First-principles data

compound; case; theory; remark; thermodynamically stable charge state with EF at the 4H-SiC valence band maximum [e]; stable charge state for EF at the 4H-SiC conduction band minimum [e]
interstitial C near the interface of Al2O3 on 4H-SiC(0001); 3.1 Å into the amorphous Al2O3 from interface 1, the Si face, (0001), of 4H-SiC against Al2O3, bonded to 1 Al + 2 O at charge +2, bonded to 4 Al at charge -4; HISS; "one site in one model; shallow levels aren't counted; includes a wider rearrangement of the stack; the defect moves or rebonds away from this site; its depth differs with its charge"; 2; -4
a C dangling bond (backed by three C, a C on a Si site of the top layer) with added O near the interface of SiO2 on the polar faces of 4H-SiC (model 4); 1.1 Å into the 4H-SiC from interface 1, the Si face, (0001), of 4H-SiC against SiO2; TASK; "one site in one model; shallow levels aren't counted; a lower structure may be missing; the passivant also bonds to other atoms; the defect moves or rebonds away from this site; its depth differs with its charge"; 1; -1